Calculated properties

Crystal, Space group, Functional, Result
NiZnGa4, P4/mcc, DFT (r2SCAN), mean Ni Bader volume 12.7 Å3; mean Zn Bader volume 15.1 Å3; mean Ga Bader volume 16.0 Å3
SrCdMnF6 (strontium cadmium manganese fluoride), "P4_2nm, no. 102", r²SCAN+U, manganese site moment 4.28 μ_B
BaCu6P2, P4/mmm, DFT (r2SCAN), minimum copper–phosphorus bond distance d_min 2.29 Å; Cu–Cu nearest-neighbor distance 2.51 Å; minimum barium–phosphorus bond distance d_min 3.41 Å
MnMo2Se4S2, "Cc, no. 9", r²SCAN+rVV10 shifted to the HSE06 gap, static refractive index n(0) 3.62; electronic dielectric constant 13.1; refractive index at 589 nm 4.34; long-wavelength Δn 0.577; birefringence Δn at 589 nm 1.576; direct absorption onset at α = 1 μm⁻¹ 1.16 eV